According to MACE-MPA-0 (machine-learned potential), Au2SnSb2 in R-3m (+1.5% biaxial strain in the (0001) plane) has an energy relative to the unstrained structure of 1.345 meV atom⁻¹ and an average in-plane normal stress (+ tensile, − compressive) of 0.585 GPa.

At the HSE06 level, YAl in Cmcm (remark: doubtful: it relaxed to a cell whose proportions differ from the given one's by over 8%) shows a transverse elastic wave velocity in the polycrystal of 2.456 km s⁻¹ and a θD^el of 277.7 K.